| Crystal | Symmetry | Case | Method | Remark | Result |
|---|---|---|---|---|---|
| InNa3Se6Tm2 | C2/m | V_In, optimal growth conditions for forming the defect | r2SCAN+rVV10 with HSE06 band edges | further charges may be stable | energy of formation for net charge +3 with the electron chemical potential at the VBM 1.00 eV; energy of formation for net charge +2 with the electron chemical potential at the VBM 1.19 eV; energy of formation for net charge +1 with the electron chemical potential at the VBM 1.43 eV; energy of formation for net charge -1 with the electron chemical potential at the VBM 3.34 eV; energy of formation for net charge -2 with the electron chemical potential at the VBM 3.89 eV; energy of formation for net charge -3 with the electron chemical potential at the VBM 5.12 eV |
| SrMo0.25Ge0.75O3 | Pm-3m | random alloy | r2SCAN+U | - | mean magnitude of ms(Mo) inside atomic spheres 1.02 μ_B |
| TaW3 | Cmcm | (110) surface plane, top layer TaW, then 2 W | r²SCAN | - | direction-averaged surface stress (tensile positive) 3.6 N/m |
| BrGaPo | P21/c | V_Ga | r2SCAN+rVV10 with HSE06 band edges | - | PL band width W(300 K) for electron capture by the 0 state 0.27 eV |
| B19 PtTi | Pmma | (101) surface plane, top layer Ti, then Pt | r²SCAN | - | surface formation energy 2.44 J m⁻² |
| Sr2FeO3Br | P4/nmm | (001) surface, ending in Br over Sr, from the bulk band edges | HSE06 | - | E_vac − E_CBM 3.34 eV |
| wurtzite GaN | P63mc | P_N-Cd_Ga pair | HSE06 | Cd_Ga–P_N can rearrange into a lower defect | charge-state transition level (-1/0) referenced to the VBM 1.28 eV; charge-state transition level (-1/0) under the CBM 1.91 eV |
| O8Pb2Ti3 | C2/m | V_Pb, optimal growth conditions for forming the defect | r2SCAN+rVV10 with HSE06 band edges | further charges may be stable | energy of formation for net charge +2 with the electron chemical potential at the VBM 2.38 eV; energy of formation for net charge 0 with the electron chemical potential at the VBM 2.96 eV; energy of formation for net charge -2 with the electron chemical potential at the VBM 3.33 eV |
| Te4V3 | C2/m | - | r²SCAN | - | total DOS at the Fermi energy calculated with SOC 0.60 per eV per atom |
| GeO6Te2 | P21/c | V_Te, optimal growth conditions for forming the defect | r2SCAN with HSE06 band edges | - | energy of formation for net charge +1 with the electron chemical potential at the VBM 3.12 eV; energy of formation for net charge 0 with the electron chemical potential at the VBM 5.21 eV; energy of formation for net charge -1 with the electron chemical potential at the VBM 7.54 eV; energy of formation for net charge -3 with the electron chemical potential at the VBM 13.91 eV; energy of formation for net charge -4 with the electron chemical potential at the VBM 17.41 eV |
| PdPtTe4 | P2/m | - | r2SCAN+rVV10 | - | atomic volume 24.7 Å³ per atom |
| Cs2Te2 | Pbam | (100) surface plane, top layer Cs, then Te, from the bulk band edges | r2SCAN+rVV10 | - | ionisation energy 2.32 eV |
| Cl2FTi | Immm | - | HSE06 | - | calculated single-layer band gap 2.69 eV |
| anti-bixbyite Mg3P2 | - | (110) surface plane, top layer Mg3P, then 2 P, from the bulk band edges | HSE06 | - | ionisation energy 5.44 eV |
| baddeleyite-type HfO2 | - | V_O-N_O pair | PBE0 | the host may rearrange around N_O–v_O(+7); N_O–v_O(+7) may not be converged; N_O–v_O(+6) may not be converged | charge-state transition level (+6/+7) referenced to the VBM 0.62 eV |
| MgCuAl2 | Cmcm | neutral Mg vacancy, Mg-rich | r²SCAN | - | formation energy without structural relaxation 1.41 eV; net magnetic moment change Δμ 0.0 μ_B |